Computed values

HSE06 hybrid DFT run on V-Cr-Ni compound V₄CrNi in P4/mmm finished: formation energy = 0.13 eV per atom
DFT (PBEsol) run on Mg-Hf-Zr compound Mg₃Hf₄Zr₂ in P1̄ finished: formation energy = 0.05 eV per atom
rVV10 run on Ti₂Sn₃S₇Se₃ in P3m1, -0.75% uniaxial strain along [11-20] (remark: doubtful: the cells may differ in a second way, such as a distortion that only some of them made, so their differences needn't come from the stated change) finished: energy relative to the unstrained cell = 0.350 meV/atom
r2SCAN+rVV10 run on Nb3Te2 in I4/mmm finished: density of states within about 0.2 eV of the Fermi level = 0.471 states/eV per atom